DFT results

Task: estimate the PBE0-D3(BJ) result for the gas-phase reaction AlH2(NEtMe) → AlH + HNEtMe (remark: not checked against measurements).
Answer: single-step barrier height in enthalpy at 298 K 264.2 kJ/mol and activation entropy ΔS‡ at T = 298 K and p = 1 bar for a single step -2 J/(mol K)

Task: estimate the RPBE result for pseudomorphic Rh on Zr(0001) (remark: the same calculation in r2SCAN+rVV10 missed its lab check on wetting; the slab's magnetism may be an artefact).
Answer: incremental formation energy per atom of layer 1 vs. unstrained bulk metal (negative values indicate wetting) -0.84 eV, differential formation energy per atom of monolayer 2 (reference: unstrained bulk metal) 1.34 eV, differential formation energy per atom of monolayer 3 (reference: unstrained bulk metal) 0.40 eV, surface energy change Δγ at 1 ML, with the film metal referenced to its bulk -1.47 J m-2, monolayer binding energy per adatom, relative to atoms in vacuum, for the first ML (> 0 if bound) 5.83 eV and energy change per atom on swapping the first monolayer with the substrate's outermost layer -0.08 eV

Q: What does r2SCAN give for an In atom (neighbours O at 2.03, 2.12, 2.13, 2.23 and 2.29 Å; nearest metal Ga at 3.09 Å; 2.73 Å from the defect) at interstitial H (charge +1; as a hydroxyl; nearest metals Ga at 2.4 Å, In at 2.7 Å, In at 2.8 Å, Ga at 3.1 Å and Ga at 3.3 Å) in amorphous In-Ga-O with In:Ga = 1:1 (remark: not checked against measurements; a learned potential made the glass; without the cell's charged background, about 0.2 eV higher per unit of positive charge; with the core hole its sign may differ)?
A: The In 1s binding energy shift in the initial-state approximation, relative to the In mean in the pristine film is 0.26 eV and the change in the atom's initial-state In 1s binding energy on introducing the defect is 0.46 eV.

Q: What does r2SCAN+rVV10//rev-vdW-DF2 give for the dissociation step *Mo(PF₂)₂(PF₃) → *Mo(PF₂)(PF₃) + *PF₂ on the (110) facet of Mo (remark: the same calculation in rev-vdW-DF2 missed its lab check; a ligand is bound by another atom than usual; further bonds break past the saddle)?
A: The activation energy (Ea) relative to the adsorbed reactant state is 0.68 eV.

Q: What does ωB97M-V//ωB97X-D3(BJ) give for gaseous TiF2Cl (name: chlorodifluorotitanium) (remark: a ground state's spin is unsure)?
A: The titanium 3d content of the orbital containing the added electron in the relaxed negative ion is 84 %, the chlorine 3p content of the orbital containing the added electron in the relaxed negative ion is 7 %, the excess-electron orbital weight outside the occupied free-atom shells (relaxed anion) is 7 % and the r.m.s. radius of the attached electron's orbital in the geometry-optimised anion is 1.1 Å.

Q: What does RPBE on rescaled rev-vdW-DF2 geometries give for one Pt atom filling a single Nb vacancy 3.3 Å beneath the Si-terminated (10-12) facet of NbSi₂ (remark: the same calculation in rev-vdW-DF2 missed its lab check on pure metals)?
A: The reaction energy ΔE for host + Pt(s) → Pt-substituted host + Nb(s) is 1.06 eV and the E_seg (vs. equivalent site 4.1 Å deep, negative when this site is preferred) is -0.38 eV.

Q: What does RPBE on r2SCAN geometries give for slip by 1/3[-12-10] on (10-10) in Ru (P6₃/mmc) (2% biaxial tensile strain in the plane) (remark: not checked against measurements)?
A: The unstable stacking-fault energy, also relaxed sideways is 1088 mJ/m².

Task: estimate the HSE06 ΔSCF on r2SCAN+rVV10 geometries result for a B atom (in BCl2; bonded to 2 Cl, and to C of the surface) of reacted BCl3 (split into CH3BCl2 (with CH3 from the slab, with no bond to the surface) and Cl (on Si)) on SiO₂ (amorphous, Si-CH₃ coverage 4.1 nm⁻²) (surface concentration Γ = 0.69 nm⁻²) (remark: not checked against measurements; one small patch, and a learned potential made the glass; other products may be lower).
Answer: B 1s chemical shift referenced to the boron atom bonded to 3 Cl in the free BCl₃ molecule -2.31 eV

Task: estimate the r2SCAN result for an undercoordinated Si site (three C neighbors, one dangling bond) to which F has been added near the boundary between SiO₂ and the polar planes of 4H-SiC (model 2) (in the 4H-SiC, 0.8 Å away from interface 1 with SiO₂, Si face (0001)) (remark: one site in one model; shallow levels aren't counted; a lower structure may be missing).
Answer: stable charge state across the 4H-SiC band gap 0.00 e

Q: What does rev-vdW-DF2 give for adsorbed SiCl₃F on Ni/Si-terminated NiSi(111)?
A: The F-Si bond length of the adsorbed species is 1.59 Å and the longest silicon-chlorine bond length in the adsorbate is 2.03 Å.

Task: estimate the LDA on r2SCAN geometries result for slip by 1/2[1-10] on (111) in GaP (F-43m) (shuffle plane, 2% in-plane biaxial compression) (remark: not checked against measurements).
Answer: unstable stacking-fault energy, also relaxed sideways 1254 mJ/m²

Q: What does HSE06 give for TiB (Pnma) (structure optimized with r2SCAN, axes chosen so that a > c > b)?
A: The G/A (ballistic) across (001) is 0.529 ×10¹⁵ S/m², the G/A (ballistic) across (100) is 0.480 ×10¹⁵ S/m², the G/A (ballistic) across (010) is 1.02 ×10¹⁵ S/m², the G/A (ballistic) across (110) is 0.939 ×10¹⁵ S/m², the G/A (ballistic) across (101) is 0.505 ×10¹⁵ S/m² and the G/A (ballistic) across (011) is 0.893 ×10¹⁵ S/m².

Task: estimate the transition-state theory on optB88-vdW//r2SCAN+rVV10 result for the reaction MoOCl4 → MoOCl3* + Cl* at a full inhibitor layer of 3-hexyne (bound by hexyne → C6H9* + ½ H2; 3.4 per nm²), less one molecule per cell, on bare tungsten(110) (cell footprint 1.48 nm², gas pressure set to 10 Pa) (remark: not checked against measurements; from a constrained structure, not a true saddle; its electronic state is in doubt; with estimated vibrations).
Answer: common logarithm of the rate coefficient for the reverse process (per second) at 400 °C 12.2

Task: estimate the r2SCAN-D4//ωB97X-D3(BJ) result for the gas-phase dissociative electron attachment e⁻ + La(tBu)Cl2 → La(tBu)Cl + Cl⁻ (remark: not checked against measurements).
Answer: thermochemical threshold Eth(0 K) 1.77 eV

Task: estimate the r2SCAN result for an O atom (bonded to 1 In, 1 Ga and 1 Zn; 3.16 Å from the defect) at interstitial H (charge -1; as a hydroxyl; nearest metals In at 2.6 Å, In at 2.6 Å, In at 2.8 Å, Zn at 3.1 Å and In at 3.2 Å) in amorphous multicomponent oxide with In, Ga and Zn cations in a mole ratio of 2:2:1 (remark: such values missed their lab check; a learned potential made the glass; metals trap two of the electrons, and in HSE06 such forms are almost never as stable as charge +1; includes a lasting rearrangement of the glass).
Answer: ¹⁷O quadrupole coupling constant (C_Q) 4.42 MHz and quadrupolar asymmetry parameter ηQ 0.52

Q: What does r2SCAN+rVV10 give for Cu(111) with adsorbed HfBr₄ and no other surface species or termination layer (associative (non-dissociative) adsorption at 1.14 nm⁻²)?
A: The surface deformation energy is 0.26 eV, the ΔE_def of the adsorbate is 2.64 eV, the interaction energy between the deformed adsorbate and the deformed surface is -4.67 eV, the E_ads,nl (nonlocal dispersion part of the adsorption energy) is -0.86 eV, the ΔE_ZPE on adsorption is 0.00 eV and the highest harmonic ν̃ of the adsorbate is 202 cm⁻¹.